WMoRuCu (Pmm2, #25) by DFT (PBEsol) -> resistivity at 300 K 28.2 μΩ cm
La₃YO₈ (Cm, #8) by TM (remark: doubtful: it includes the strain energy of another functional's geometry) -> formation energy -3.03 eV/atom
BeHgCdO₃ (Imm2, #44) by hybrid DFT (HSE06) -> calculated smallest direct gap 0.839 eV, hole mass (harmonic mean over directions) 0.500 m_e
Lu₂InGe (Amm2, #38) by SevenNet-0 (machine-learned potential) -> bulk modulus 69 GPa
Lu₃As₂S (P-3m1, #164) by DFT (PBEsol) -> formation energy -1.66 eV/atom
Na₂HgSiS₂Se₂ (Fmm2, #42) by DFT (LDA) -> calculated band gap 0.67 eV
Cs₂YbCl₄ (I4/mmm, #139), at 1.5 gigapascals by hybrid DFT (HSE06) -> volume 34.6 Å³/atom
LiMgLaPd₂ (I-4m2, #119), uniaxial strain ε = +1.6% along [100] by WC -> density of states within about 0.2 eV of the Fermi level 0.484 states/eV per atom
ordered Ge₀.₅Sn₀.₅ (Pmna, #53) by DFT (LDA) -> volume 27.1 Å³/atom
Ba₄Tl₃InAs₄ (Cm, #8) by PBEsol+D3(BJ) (remark: doubtful: it includes the strain energy of another functional's geometry) -> formation energy -0.81 eV/atom
ordered CdS₀.₆Se₀.₂Te₀.₂ (Imm2, #44) by Stillinger-Weber (force field) -> lowest optical phonon at the zone centre (negative if imaginary) 54.11 cm⁻¹
magnesium gallium selenide (R-3m, #166) by r2SCAN+D3(BJ) -> volume 23.9 Å³/atom
ZrIr₂In (I4/mmm, #139) by r2SCAN+SOC -> formation energy -0.71 eV/atom
NaBaTa₂O₆ (P4/mmm, #123) by DFT (r2SCAN) -> density 7.879 g/cm³, mean distance to the nearest neighbour 2.178 Å, lattice constant a 5.685 Å, lattice constant c 4.032 Å, mean distance from the Ta site to its 6 nearest neighbours 2.012 Å
PtBiTe (Pmn2₁, #31) by vdW-DF-cx -> density of states within about 0.2 eV of the Fermi level 0.518 states/eV per atom
Y₃InS₆ (R3, #146) by GW (G₀W₀@HSE06) -> calculated smallest direct gap 3.639 eV
CdInAsS (R3m, #160), uniaxial strain ε = -1.5% along [0001] by hybrid DFT (HSE06) -> calculated smallest direct gap 0.958 eV, energy relative to the unstrained cell 1.731 meV/atom, uniaxial stress, positive in tension -1.274 GPa
CsZnP (P63/mmc) by evGW0@r2SCAN -> calculated band gap 1.18 eV
Zn₃SbI₃ (Pm, #6) by PET-OMAD-S (machine-learned potential) (remark: without LO-TO splitting) -> highest zone-center phonon 246 cm-1
SrPdAuSi₂ (I-4m2, #119), under uniaxial strain of +2.4% in the [110] direction, other dimensions fixed by rev-vdW-DF2 -> calculated band gap 0.00 eV
KLu₂NbO₆ (R3, #146) by DFT (PBEsol) -> calculated smallest direct gap 3.603 eV
PdAuCuZn (Pmmm, #47) by rMS-RPBEl -> density of states within about 0.2 eV of the Fermi level 0.186 states/eV per atom, mean Fermi velocity 7.363 10⁵ m/s
PbHg₂ZnTe₄ (Pmm2, #25) by DFT (r2SCAN) -> formation energy -0.28 eV/atom
RuCu4Al3 (P3m1) by DFT (r2SCAN) -> resistivity at 300 K 36.0 μΩ cm
iridium oxide (Pa-3, #205) by DFT (PBEsol) -> bulk modulus 329 GPa
Hg6S3Se2Te (P3m1) by DFT (r2SCAN) (remark: doubtful: two programs disagree under PBEsol) -> volume 28.7 Å³/atom
Pt4Te4SSe3 (Cm) by rVV10 -> density 9.001 g/cm³, mean distance to the nearest neighbour 2.599 Å, lattice constant a 13.65 Å, lattice constant b 7.888 Å, lattice constant c 5.344 Å, mean distance from the Pt site to its 6 nearest neighbours 2.653 Å
Ba2MnZn2As2O2 (I4/mmm), -0.5% biaxial strain in the (001) plane by hybrid DFT (HSE06) -> density of states within about 0.2 eV of the Fermi level 0.032 states/eV per atom, spin polarisation near the Fermi level 52.82 %, largest spin moment on one atom 4.296 μB, energy relative to the unstrained cell 0.521 meV/atom, mean in-plane stress, positive in tension -0.868 GPa
ordered K₀.₅Na₀.₅AgC₂N₂ (P2/m, #10) by DFT (PBEsol) -> volume 20.1 Å³/atom
TiZrSnS₆ (Cm, #8) by r2SCAN+D3(BJ) -> density 3.794 g/cm³, mean distance to the nearest neighbour 2.472 Å, lattice constant a 13.19 Å, lattice constant b 3.582 Å, lattice constant c 8.652 Å, β of the conventional cell 105.4 °
Al₅N₂P₃ (R3m, #160) by mBJ -> calculated smallest direct gap 0.787 eV
BaHSCl (P6₃mc, #186) by DFT (PBEsol) -> lowest optical phonon at the zone centre (negative if imaginary) 43.14 cm⁻¹, mean electronic relative permittivity 3.479, long-wavelength refractive index (mean over directions) 1.865, birefringence (extraordinary less ordinary index) -0.076